First-principles data

Within DFT (PBE), neutral Li_i in diamond cubic elemental silicon (Fd-3m, #227) (pure-element reservoirs, 54-atom supercell) (remark: doubtful: it includes the strain energy of another functional's geometry) is found to have a defect formation energy of 0.37 eV.

Within DFT (PBEsol), a (100)-oriented monoclinic TaWGe2Si2 surface (C2/m, #12) (16.4 Å thick film) is found to have a work function of 4.31 eV.

Within HSE06 hybrid DFT, Sn_In in rhombohedral InAlS3 (R32, #155) (1 of 6 replaced) (remark: doubtful) is found to have a net spin moment of the cell of 0.500 μB and a largest spin moment on one atom of 0.129 μB.

Within DFT (PBE), neutral V_B in rhombohedral RuAl2B6 (R-3m, #166) (36-atom supercell) is found to have a mean outward shift of the defect site's first shell of neighbours of 0.076 Å and a largest shift of a host atom of 0.635 Å.